DFT results

Compound & Space group & System & Method & Result \\
\hline
Au1 Cu4 Mn1 & Pmmm & - & r2SCAN & manganese electric field gradient (EFG) asymmetry parameter 0.14; principal EFG component V$_{zz}$ at the Au site 9.93 ×10²¹ V/m²; gold electric field gradient (EFG) asymmetry parameter 0.97 \\
Ag3 Au4 Pd2 & C2/m & - & r2SCAN & palladium electric field gradient (EFG) asymmetry parameter 0.29 \\
Cl4 Ga1 Hg1 Li1 & C2/m & - & r²SCAN+rVV10 & lithium electric field gradient (EFG) asymmetry parameter 0.27; principal EFG component V$_{zz}$ at the Hg site 1.80 ×10²¹ V/m²; mercury electric field gradient (EFG) asymmetry parameter 0.30 \\
Au8Zn2Si & Immm & - & r2SCAN & silicon electric field gradient (EFG) asymmetry parameter 0.20 \\
Al3 Ge2 Ir1 La3 & P$\bar{6}$2m & - & r2SCAN & lanthanum electric field gradient (EFG) asymmetry parameter 0.15; principal EFG component V$_{zz}$ at the Ir site 0.83 ×10²¹ V/m²; iridium electric field gradient (EFG) asymmetry parameter 0.00 \\
Au1 Ba2 In4 Pd3 & P$\bar{4}$m2 & - & r2SCAN & barium electric field gradient (EFG) asymmetry parameter 0.26; principal EFG component V$_{zz}$ at the Au site 22.2 ×10²¹ V/m²; gold electric field gradient (EFG) asymmetry parameter 0.00 \\
Ag2 Hg1 S3 Si1 Te1 & Cm & - & r²SCAN+rVV10 & silicon electric field gradient (EFG) asymmetry parameter 0.06 \\
La2Pt3Al5 & Ibam & - & r2SCAN & lanthanum electric field gradient (EFG) asymmetry parameter 0.03 \\
Au3 C3 Ta2 Ti4 & C2/c & - & r2SCAN & tantalum electric field gradient (EFG) asymmetry parameter 0.18 \\
Ag1 Co1 Ir1 O6 & P$\bar{3}$1c & - & r²SCAN+U & silver electric field gradient (EFG) asymmetry parameter 0.22; principal EFG component V$_{zz}$ at the Co site 0.71 ×10²¹ V/m²; cobalt electric field gradient (EFG) asymmetry parameter 0.60 \\
Ni1 Pt1 Sr6 & P$\bar{3}$1c & - & r2SCAN & strontium electric field gradient (EFG) asymmetry parameter 0.22; principal EFG component V$_{zz}$ at the Ni site 0.47 ×10²¹ V/m² \\
TaPd3Au4 & C2/m & - & r2SCAN & tantalum electric field gradient (EFG) asymmetry parameter 0.05 \\
Co2 Ir5 Ru2 & P$\bar{1}$ & - & r2SCAN & ruthenium electric field gradient (EFG) asymmetry parameter 0.05 \\
F1 O1 Ru1 & P4$_{1}$2$_{1}$2 & Mössbauer signal from 99Ru nuclei & r2SCAN & ruthenium electric field gradient (EFG) asymmetry parameter 0.44 \\
Ag4 Pd1 Pt1 & Pmmm & - & r2SCAN & palladium electric field gradient (EFG) asymmetry parameter 0.29; principal EFG component V$_{zz}$ at the Pt site -4.70 ×10²¹ V/m²; platinum electric field gradient (EFG) asymmetry parameter 0.04 \\
In1 Pd2 Pt5 & Pbam & - & r2SCAN & palladium electric field gradient (EFG) asymmetry parameter 0.20 \\
Rh3IrB3 & R-3 & - & r2SCAN & boron electric field gradient (EFG) asymmetry parameter 0.53 \\
Mg5Pd2Au & Pbam & - & r2SCAN & palladium electric field gradient (EFG) asymmetry parameter 0.12; principal EFG component V$_{zz}$ at the Au site -2.17 ×10²¹ V/m²; gold electric field gradient (EFG) asymmetry parameter 0.32 \\